Calculated properties

| compound | symmetry | theory | result |
|---|---|---|---|
| trigonal rubidium barium aluminum fluoride RbBaAlF₆ | P3̄1c | r2SCAN | me* (DOS) 0.58 m0; effective density of states in the conduction band at 300 K 1.1e+19 cm^-3; ΔE to next CB 1.34 eV; hole effective mass 4.6 m0; mh* (DOS) 7.7 m0; effective density of states in the valence band at 300 K 5.4e+20 cm^-3 |
| orthorhombic francium lanthanum copper sulfide FrLa₂CuS₄ | Cmcm | r2SCAN+rVV10 | me* (DOS) 0.88 m0; effective density of states in the conduction band at 300 K 2.1e+19 cm^-3; ΔE to next CB 0.00 eV; hole effective mass 2.9 m0; mh* (DOS) 4.4 m0; effective density of states in the valence band at 300 K 2.3e+20 cm^-3 |
| CaNiPt3O8 | R-3m | r2SCAN+U | me* (DOS) 6.2 m0; effective density of states in the conduction band at 300 K 3.9e+20 cm^-3; energy distance to the next-lowest conduction band with the same spin orientation 0.00 eV; hole effective mass 4.4 m0; mh* (DOS) 8.1 m0; effective density of states in the valence band at 300 K 5.7e+20 cm^-3 |
| monoclinic Li₃MnSiO₄(CO₃) | P2₁/m | r2SCAN+U | me* (DOS) 9.5 m0; effective density of states in the conduction band at 300 K 7.4e+20 cm^-3; energy distance to the next-lowest conduction band with the same spin orientation 0.00 eV; hole effective mass 20 m0; mh* (DOS) 15 m0; effective density of states in the valence band at 300 K 1.4e+21 cm^-3 |
| monoclinic C₁₅H₁₆N₄O₂ | Cc | r2SCAN+rVV10 | me* (DOS) 8.7 m0; effective density of states in the conduction band at 300 K 6.4e+20 cm^-3; ΔE to next CB 0.00 eV; hole effective mass 25 m0; mh* (DOS) 16 m0; effective density of states in the valence band at 300 K 1.7e+21 cm^-3 |
| tetragonal barium lanthanum bismuth oxide Ba₂LaBiO₆ | I4/m | r2SCAN | me* (DOS) 0.77 m0; effective density of states in the conduction band at 300 K 1.7e+19 cm^-3; ΔE to next CB 3.35 eV; hole effective mass 1.9 m0; mh* (DOS) 5.5 m0; effective density of states in the valence band at 300 K 3.3e+20 cm^-3 |
| Sr6N2Te3 | I4/mmm | r2SCAN+rVV10 | me* (DOS) 1.1 m0; effective density of states in the conduction band at 300 K 2.8e+19 cm^-3; ΔE to next CB 0.05 eV; hole effective mass 1.2 m0; mh* (DOS) 4.3 m0; effective density of states in the valence band at 300 K 2.2e+20 cm^-3 |
| trigonal Y₂CI₂ | P3̄m1 | r2SCAN+rVV10 | me* (DOS) 1.7 m0; effective density of states in the conduction band at 300 K 5.8e+19 cm^-3; ΔE to next CB 3.13 eV; hole effective mass 0.82 m0; mh* (DOS) 1.5 m0; effective density of states in the valence band at 300 K 4.7e+19 cm^-3 |
| KAgZrS3 | P21/m | r2SCAN | me* (DOS) 1.3 m0; effective density of states in the conduction band at 300 K 3.9e+19 cm^-3; ΔE to next CB 0.20 eV; hole effective mass 1.1 m0; mh* (DOS) 2.1 m0; effective density of states in the valence band at 300 K 7.8e+19 cm^-3 |
| tetragonal calcium manganese fluoride CaMn₂F₆ | P4₂/mnm | r2SCAN+U | me* (DOS) 0.56 m0; effective density of states in the conduction band at 300 K 1.1e+19 cm^-3; energy distance to the next-lowest conduction band with the same spin orientation 1.32 eV; hole effective mass 5.6 m0; mh* (DOS) 19 m0; effective density of states in the valence band at 300 K 2e+21 cm^-3 |
| tetragonal cesium thallium magnesium fluoride Cs₂TlMg₂F₇ | I4/mmm | r2SCAN | me* (DOS) 2.6 m0; effective density of states in the conduction band at 300 K 1.1e+20 cm^-3; ΔE to next CB 0.38 eV; hole effective mass 2.0 m0; mh* (DOS) 4.7 m0; effective density of states in the valence band at 300 K 2.5e+20 cm^-3 |
| Fr2KAgF6 | Fm-3m | r2SCAN | me* (DOS) 25 m0; effective density of states in the conduction band at 300 K 3.1e+21 cm^-3; energy distance to the next-lowest conduction band with the same spin orientation 0.00 eV; mh* (DOS) 36 m0; effective density of states in the valence band at 300 K 5.4e+21 cm^-3; energy separation to the next valence band of the same spin 0.00 eV |
| KNiPaS3 | Cmcm | r2SCAN | me* (DOS) 23 m0; effective density of states in the conduction band at 300 K 2.8e+21 cm^-3; ΔE to next CB 0.00 eV; hole effective mass 3.0 m0; mh* (DOS) 7.4 m0; effective density of states in the valence band at 300 K 5e+20 cm^-3 |
| tetragonal CuScOS | P4/nmm | r2SCAN | me* (DOS) 6.6 m0; effective density of states in the conduction band at 300 K 4.3e+20 cm^-3; ΔE to next CB 0.00 eV; hole effective mass 1.1 m0; mh* (DOS) 3.3 m0; effective density of states in the valence band at 300 K 1.5e+20 cm^-3 |
| orthorhombic sodium barium chloride Na₄BaCl₆ | Cmcm | r2SCAN+rVV10 | me* (DOS) 2.0 m0; effective density of states in the conduction band at 300 K 7.1e+19 cm^-3; ΔE to next CB 0.00 eV; hole effective mass 4.1 m0; mh* (DOS) 4.1 m0; effective density of states in the valence band at 300 K 2.1e+20 cm^-3 |
| RaSeS2 | P-421m | r2SCAN+rVV10 | me* (DOS) 0.78 m0; effective density of states in the conduction band at 300 K 1.7e+19 cm^-3; ΔE to next CB 0.14 eV; hole effective mass 1.5 m0; mh* (DOS) 2.2 m0; effective density of states in the valence band at 300 K 8.2e+19 cm^-3 |
| PbZnCl4 | I41/amd | r2SCAN+rVV10 | me* (DOS) 3.5 m0; effective density of states in the conduction band at 300 K 1.6e+20 cm^-3; ΔE to next CB 0.00 eV; hole effective mass 1.1 m0; mh* (DOS) 3.1 m0; effective density of states in the valence band at 300 K 1.4e+20 cm^-3 |
| triclinic C₁₈H₁₃Br | P1̄ | r2SCAN+rVV10 | me* (DOS) 4.3 m0; effective density of states in the conduction band at 300 K 2.2e+20 cm^-3; ΔE to next CB 0.09 eV; hole effective mass 3.9 m0; mh* (DOS) 4.2 m0; effective density of states in the valence band at 300 K 2.1e+20 cm^-3 |
| Li5BrO6 | C2/m | r2SCAN | me* (DOS) 0.94 m0; effective density of states in the conduction band at 300 K 2.3e+19 cm^-3; ΔE to next CB 4.39 eV; hole effective mass 2.5 m0; mh* (DOS) 3.8 m0; effective density of states in the valence band at 300 K 1.9e+20 cm^-3 |
| tetragonal CaHf(AsO₄)₂ | I4̄m2 | r2SCAN | me* (DOS) 0.46 m0; effective density of states in the conduction band at 300 K 7.8e+18 cm^-3; ΔE to next CB 1.40 eV; hole effective mass 3.5 m0; mh* (DOS) 5.2 m0; effective density of states in the valence band at 300 K 2.9e+20 cm^-3 |
| cubic Cs₂LiSbCl₆ | Fm3̄m | r2SCAN+rVV10 | me* (DOS) 2.3 m0; effective density of states in the conduction band at 300 K 8.7e+19 cm^-3; ΔE to next CB 0.38 eV; hole effective mass 1.4 m0; mh* (DOS) 5.2 m0; effective density of states in the valence band at 300 K 3e+20 cm^-3 |
| α-nickel molybdate | - | r2SCAN+U | me* (DOS) 9.3 m0; effective density of states in the conduction band at 300 K 7.2e+20 cm^-3; energy distance to the next-lowest conduction band with the same spin orientation 0.00 eV; E_CBM(opposite spin) − E_CBM 0.04 eV; hole effective mass 2.7 m0; mh* (DOS) 4.4 m0 |
| orthorhombic cesium lutetium fluoride CsLuF₄ | Cmcm | r2SCAN | me* (DOS) 0.54 m0; effective density of states in the conduction band at 300 K 1e+19 cm^-3; ΔE to next CB 1.49 eV; hole effective mass 40 m0; mh* (DOS) 27 m0; effective density of states in the valence band at 300 K 3.5e+21 cm^-3 |
| cubic Cs₂LiAsI₆ | Fm3̄m | r2SCAN+rVV10 | me* (DOS) 0.89 m0; effective density of states in the conduction band at 300 K 2.1e+19 cm^-3; ΔE to next CB 1.32 eV; hole effective mass 1.1 m0; mh* (DOS) 4.3 m0; effective density of states in the valence band at 300 K 2.2e+20 cm^-3 |